pristine InP(110), surface P atom (bonded to H and 3 In; 0.4 Å below the adsorbate-free surface's top heavy atom) beside reacted HCl (split into Cl (on In) and H (on P)), surface concentration Γ = 0.68 nm⁻²; r2SCAN+rVV10 (remark: other products may be lower); P–H bond length 1.41 Å; d_min(P–In) 2.56 Å; longest P–In bond 2.61 Å
clean α-Al₂O₃(0001) surface, P atom (bonded to 3 H, and to Al of the surface) of intact adsorbed PH3, surface concentration Γ = 0.73 nm⁻²; r2SCAN+rVV10; P–H bond length 1.41 Å; P–Al(surf) bond length 2.47 Å; vertical position with respect to the top non-H surface atom prior to adsorption 2.7 Å
zinc-blende Si₀.₅Ge₀.₅, nearest-neighbor P_Si–Hᵢ pair, C_3v configuration, 0 charge state, in the ordered alloy; RPBE at r2SCAN's lattice (remark: may depend on the cell's size and k-points); P-H bond distance at the defect site 1.518 Å